Simulation summary

When orthorhombic Al1 Au2 Ga4 In1 La2 (space group Pmm2) (1 + 1 superlattice) is calculated with HSE06, the density of states within about 0.4 eV of the Fermi level is 0.227 states/eV per atom.
We ran HSE06 on tetragonal Co1 Ir1 Nb2 Si2 (space group P-4m2) (1 + 1 superlattice) and found that its density is 8.691 g/cm³, its mean distance to the nearest neighbour is 2.445 Å, its lattice constant a is 4.041 Å, its lattice constant c is 5.769 Å, its mean distance from Co to its 8 nearest neighbours is 2.443 Å and its mean distance from Ir to its 8 nearest neighbours is 2.524 Å.
When a sheet of S1 Te1 W1 (two layers, turned 180°, S over Te) is calculated with r2SCAN, the calculated band gap is 0.00 eV.
When orthorhombic Ca1 Cs1 Mg1 Rb1 Sb2 (space group Pmm2) (1 + 1 superlattice) is calculated with r2SCAN, the bulk modulus is 20 GPa.
When monoclinic S1 Se1 Sn2 (space group Pm) (3 + 3 superlattice) is calculated with r2SCAN+rVV10, the mean electron effective mass is 0.23 m_e.
When trigonal Cd1 Sn2 Te4 Zn1 (space group P3m1) (1 + 1 superlattice) is calculated with GLLB-SC, the mean electron effective mass is 0.32 m_e.
We ran PBEsol on orthorhombic Co2 Cu1 Sn1 (space group Amm2) and found that its density of states within about 0.4 eV of the Fermi level is 1.171 states/eV per atom, its spin polarisation near the Fermi level is -38.60 % and its largest spin moment on one atom is 1.050 μB.
When PtGeSe (space group P213) is calculated with r2SCAN0, the calculated band gap is 1.87 eV.
When trigonal Sn1 Te2 Zn1 (space group P-3m1) (3 + 3 superlattice) is calculated with r2SCAN, the formation energy is -0.23 eV/atom.
We ran PET-OMAD-S (machine-learned potential) on orthorhombic Al1 B4 In1 (space group Pmma) (2 + 2 superlattice) and found that its volume is 10.1 Å³/atom.
When orthorhombic Co4 Fe1 Pt1 (space group Amm2) is calculated with PBEsol, the formation energy is -0.03 eV/atom.
When cubic N1 Sc3 Zn1 (space group Pm-3m) is calculated with r2SCAN, the lattice constant a is 4.387 Å, the density is 4.214 g/cm³, the mean distance to the nearest neighbour is 2.375 Å and the mean distance from Sc to its 2 nearest neighbours is 2.193 Å.